Simulation summary

When Pt4GeSi3 (space group Pm, No. 6) (-1.5% axial strain in the [010] direction) is calculated with r²SCAN, the calculated energy band gap is 0.00 eV.